DFT results

Al₀.₇₅Sc₀.₂₅N in the NaCl (B1) structure containing 50% gallium on the metal sites, cell and ions relaxed to zero stress, single Ga₂₄Sc₁₂Al₁₂N₄₈ SQS cell
functional: PBEsol
remark: the same calculation in r2SCAN+rVV10 missed its lab check
energy referenced to the wurtzite polymorph: 336.4 meV per formula unit

Cu (Fm3̄m), interstitial F (Fᵢ) diffusion
functional: r²SCAN + harmonic transition-state theory
remark: not checked against measurements; most of the impurity would be trapped at vacancies, so a measured diffusivity would be lower
log₁₀[D(100 °C)/(m² s⁻¹)]: -9.6
log₁₀[D(400 °C)/(m² s⁻¹)]: -8.3
log₁₀[D(800 °C)/(m² s⁻¹)]: -7.8
diffusion activation energy Q (from the slope of the Arrhenius plot at 400 °C): 0.21 eV
log₁₀[D₀/(m² s⁻¹)] at 400 °C: -6.8

individual B atom on the (111) surface of Ag
functional: PBEsol
remark: the same calculation in r2SCAN+rVV10 missed its lab check on barriers
surface migration energy by the hopping mechanism, easiest direction: 0.056 eV

Al₂O₃/GaN(0001) stack, Al atom (bonded to 3 O at 1.68 to 1.73 Å; 2.0 Å from the defect's centre; 4.6 Å into the amorphous Al2O3 from the interface at the Ga face (0001) of GaN) at an O vacancy (charge +2; 4.8 Å into the amorphous Al2O3 from the interface at the Ga face (0001) of GaN) in a stack
functional: PBEsol ΔSCF on HSE06 geometries
remark: atoms' shifts narrowly missed their lab check; one small model of the interface; the glass has partly ordered; includes a wider rearrangement of the stack; a final state kept from drawing electrons into an empty level; the frozen core made Al's shifts 12% off in test molecules; not converged with the cell's size
Al 2p XPS peak shift toward higher binding energy from the average position inside the amorphous Al₂O₃ before the defect is introduced: 1.47 eV
initial-state part of ΔE_B(Al 2p) w.r.t. the mean E_B of interior sites in amorphous Al₂O₃ with the defect absent: 1.44 eV

*SiH₃I → *SiH₂I + *H on t-WSi₂(112) (tetragonal phase, Si-terminated)
functional: optB88-vdW//rev-vdW-DF2
remark: the same calculation in rev-vdW-DF2 missed its lab check; DFT didn't follow the whole path
E_TS − E_IS, with the adsorbed reactant as initial state: 0.33 eV
apparent activation barrier, referenced to the gas-phase reactant: -0.22 eV

wurtzite AlN with Mg on 8.33% of the cation sites and Ti on 8.33% of the cation sites, (0001) film at -3% biaxial strain, one quasi-random Al40Mg4Ti4N48 cell, single domain
functional: PBEsol
remark: the same calculation in r2SCAN+rVV10 missed its lab check
d33,f (clamped film, out-of-plane): 3.36 pm/V

pair of neutral Tc and Cs atoms in vacuum, lowest-lying electronic state obtained
functional: scalar-relativistic r²SCAN
ΔE from the lowest to the next-lowest electronic configuration found at R = 2.6 Å: 0.04 eV

gas-phase reaction As(hmds)3 → As(hmds)2 + hmds, hmds: bis(trimethylsilyl)amido
functional: r²SCAN-D4//PBE0-D3(BJ)
remark: not checked against measurements
DH_298 (bond dissociation enthalpy): 208.9 kJ mol⁻¹

gaseous Ga(NEt2)3, name: tris(diethylamido)gallium
functional: r²SCAN-D4//ωB97X-D3(BJ)
remark: not checked against measurements
adiabatic ionisation energy: 6.66 eV
EA_ad: 0.22 eV
anion vertical electron detachment energy (VEDE): 1.11 eV

β-Si3N4(0001) with 6.0 NH2 and 6.0 NH per nm², surface N atom (bonded to H and Si, and to Si of the adsorbate; donating an H bond to N; 0.1 Å above the adsorbate-free surface's top heavy atom) beside the adsorbed product of the step N-H* + SiH(NMe2)3 → N-SiH(NMe2)2* + HNMe2, coverage 0.67 per nm²
functional: PBEsol ΔSCF on r²SCAN+rVV10 geometries
remark: its lab check passed, but had no case like this; the product may have lower forms
N 1s binding energy (referenced to the vacuum level of the adsorbate-free surface, calibrated to one measured line): 401.48 eV
XPS chemical shift of N 1s from the substrate component: 0.93 eV

H/Si(111) at a coverage of one H on every top-layer Si atom, etch step (*Si)3Si(OH) + H2O(g) + H2O(g) → (*Si)2Si(OH)2 + *SiH + H2O(g) (H2O breaking the Si-Si back bond, with a second H2O as the proton's relay), simulation cell of 1.15 nm²
functional: HSE06-D3(BJ)//r²SCAN+rVV10
remark: its k-points omit Γ, so the gap may be too wide
vacuum-aligned lowest unoccupied level of the product slab, free of gaseous products: -3.38 eV

aqueous [CrF4(H2O)2]⁻, octahedral, quartet
functional: ωB97M-V/SMD//B3LYP-D4 with no outer waters
WBI_min(Cr–F): 0.42
highest Wiberg bond index (WBI) between Cr and F: 0.48
Cr–OH2 Wiberg bond index: 0.24